{"formula": "monoclinic Al3GaO6", "sg": "Cm", "xc": "HSE06", "enthalpy of formation [eV per atom]": -2.8}
{"formula": "Ti16Cu11P16S8", "sg": "P-3m1", "xc": "r²SCAN", "enthalpy of formation [eV per atom]": -1.0}
{"formula": "orthorhombic Ni3GeSi5", "sg": "Cmce", "xc": "r²SCAN", "enthalpy of formation [eV per atom]": -0.3}
{"formula": "tetragonal AgTa28Te4Se4", "sg": "P-42m", "xc": "r2SCAN+rVV10", "enthalpy of formation [eV per atom]": -0.2}
{"formula": "β-TeO3", "experimental value": "formation enthalpy -348 kJ/mol (298 K)", "xc": "HSE06", "enthalpy of formation [eV per atom]": -0.8}
{"formula": "rhombohedral Al3Cu2RbO6", "sg": "R-3m", "xc": "r²SCAN", "enthalpy of formation [eV per atom]": -2.3}
{"formula": "BaMg2GaAlN4", "sg": "I-4", "xc": "r²SCAN", "enthalpy of formation [eV per atom]": -1.0}
{"formula": "orthorhombic Cu2BiSbS4", "sg": "Pmc21", "xc": "r2SCAN+D4", "enthalpy of formation [eV per atom]": -0.3}
{"formula": "TbScPd", "sg": "I41/amd", "xc": "r²SCAN", "enthalpy of formation [eV per atom]": -0.6}
{"formula": "tetragonal RuLaGe", "sg": "I4/mmm", "xc": "r²SCAN", "enthalpy of formation [eV per atom]": -0.8}
{"formula": "SrZr4N6", "sg": "Cmcm", "xc": "r²SCAN", "enthalpy of formation [eV per atom]": -1.8}
{"formula": "orthorhombic AuSr", "sg": "Cmcm", "xc": "r2SCAN+rVV10", "enthalpy of formation [eV per atom]": -0.8}
{"formula": "monoclinic SbAsTeSeS", "sg": "P21/c", "xc": "HSE06+D3", "enthalpy of formation [eV per atom]": -0.1}
{"formula": "hexagonal ScRbTe2", "sg": "P63/mmc", "xc": "r2SCAN+rVV10", "enthalpy of formation [eV per atom]": -1.5}
{"formula": "cubic Ru3Pb3O11", "sg": "Pn-3", "xc": "r²SCAN", "enthalpy of formation [eV per atom]": -1.1}
{"formula": "Eu2Mo3O12", "sg": "C2/c", "xc": "r²SCAN", "enthalpy of formation [eV per atom]": -2.5}